Computed values

When the etch step (*Ge)(*Si)(*SiCl)GeCl + HCl(g) → (*Si)(*SiCl)GeCl2 + *GeH (HCl breaking the Ge-Ge back bond) on Si<sub>0.5</sub>Ge<sub>0.5</sub>(100)-2×1 with one Cl saturating the dangling bond of each dimer atom (at the Ge that starts bonded to Cl at 2.16, Si at 2.40, Si at 2.47 and Ge at 2.44 Å, whose 2.44 Å bond breaks, 1.22 nm² cell) is calculated with rev-vdW-DF2//r2SCAN+rVV10 (remark: r2SCAN+rVV10 missed its lab check on barriers; a lower path may exist; one random arrangement of the alloy), the E<sub>a</sub> (from the adsorbed state) is 1.72 eV, the saddle-point energy relative to the separated-reactant asymptote is 1.56 eV, the reverse activation barrier is 1.03 eV and the E<sub>a</sub>,overall (largest value of later-state energy minus earlier-state energy) is 1.72 eV.
We ran r2SCAN+rVV10 on the reaction Hf(MeCp)2Me(OMe) → C14H19HfO* + H* (by C-H scission; Hf(MeCp)2Me(OMe) = methoxo(methyl)bis(methylcyclopentadienyl)hafnium) at a full inhibitor layer of bis(dimethylamino)dimethylsilane (bound by SiMe2(NMe2)2 → SiC6H17N2* + ½ H2; 1.9 per nm²), less one molecule per cell, on bare Ru(0001) surface (surface cell area 1.57 nm²) (remark: not checked against measurements) and found that its ΔE‡ relative to the separated reactants is -0.90 eV, its activation barrier relative to the adsorbed state is 0.53 eV, its change in transition-state energy due to the inhibitor (inhibited − uninhibited, most favorable site on each) is 1.42 eV and its reaction energy to the adsorbed products, relative to the separated reactants is -1.71 eV.
We ran detailed balance with unit sticking on rev-vdW-DF2 on CH2NCCH adsorbed on Ni/Si-terminated NiSi(111) (remark: this method missed its lab check on binding energies) and found that its log10(k<sub>d</sub>/s⁻¹) for desorption at 200 °C is -19.4, its log10(k<sub>d</sub>/s⁻¹) for desorption at 300 °C is -12.5 and its log10(k<sub>d</sub>/s⁻¹) for desorption at 400 °C is -7.8.
When a Zn atom (bonded to 4 O; 3.23 Å from the defect) at an O vacancy (charge 0; the missing O was bonded to 1 In, 1 Ga and 1 Zn; nearest metals Ga at 1.4 Å, In at 1.8 Å, Zn at 2.4 Å, Zn at 3.2 Å and Zn at 3.3 Å) in amorphous In-Ga-Zn-O (In:Ga:Zn = 1:1:2) is calculated with HSE06 on r2SCAN geometries (remark: such values missed their lab check; a learned potential made the glass; the sign means little, as η is near 1), the ⁶⁷Zn quadrupole coupling constant (C_Q) is -31.3 MHz.
We ran RPBE ΔSCF on r2SCAN+rVV10 geometries on a Zn atom (in C2H5Zn; bonded to C, and to 3 Cu of the surface) of reacted ZnEt2 (split into C2H5Zn (on Cu) and C2H5 (on Cu)) on pristine Cu(111) (surface coverage 0.67 nm⁻²) (remark: not checked against measurements; other products may be lower) and found that its core-level Zn 2p3/2 binding-energy shift (relative to Zn bonded to 2 C in gaseous ZnEt2, after adding the adsorbate-free surface's work function) is -2.37 eV.
We ran HSE on interstitial N in zinc-blende SiC (lowest formation energy configuration for each q) (remark: not checked against measurements) and found that its lowest principal value of the force dipole tensor at defect charge q = 0 (positive when it dilates the crystal) is 8.9 eV, its middle principal value of the elastic dipole tensor P<sub>ij</sub> at q = 0 (positive = expands the crystal) is 12.3 eV and its maximum eigenvalue of the elastic dipole tensor P<sub>ij</sub> for q = 0 (positive = expansive) is 28.1 eV.
When the reaction Y(NH<sub>2</sub>)(g) + e⁻ → Y⁺(g) + NH<sub>2</sub>⁻(g) + e⁻ is calculated with CCSD(T)//ωB97X-D3(BJ) (remark: not checked against measurements; a ground state's spin is unsure), the thermochemical threshold at 0 K is 9.75 eV.
When AlN (wurtzite), Lu content 8.33% of cation sites ((0001) film, +1% biaxial strain, Al<sub>44</sub>Lu<sub>4</sub>N<sub>48</sub> SQS cell, homogeneous polarization switching via the h-BN-like structure) is calculated with r²SCAN (remark: not checked against measurements), the ferroelectric switching barrier is 335.0 meV per formula unit, the ΔE(reversed − initial), same dopant site occupancy is 0.3 meV per formula unit and the spontaneous polarization P<sub>s</sub> (half the switched charge along c) is 123.0 μC/cm².